{"formula": "TiS2 (titanium disulfide)", "case": "sheet", "xc": "rev-vdW-DF2", "remark": "doubtful", "work function [eV]": 5.89}
{"formula": "Fe4CoAl2", "sg": "R-3m, rhombohedral", "case": "(0001) face, 5.8 Å thin film", "xc": "r2SCAN meta-GGA", "work function [eV]": 4.32}
{"formula": "ScGeO", "sg": "P4/nmm, tetragonal", "case": "(100) face, 7.4 Å thin film", "xc": "vdW-DF-C09", "work function [eV]": 3.81}
{"formula": "Ti2Ta2Ru3Cu", "sg": "R3m, rhombohedral", "case": "(11-20) face, 6.6 Å thin film", "xc": "DFT (PBEsol)", "work function [eV]": 4.50}